1. Cd$_5$MgSe$_4$Te$_2$ (space group P3m1, No. 156), Bi-for-Se substitution (site 3 of 4), 1 in 12: HSE12s (remark: doubtful: a missing or small moment may come from starting with too little spin, or none) calculated widest band gap in the vicinity of the Fermi level 1.137 eV, total spin moment per cell 0.000 μB, largest on-site spin moment 0.001 μB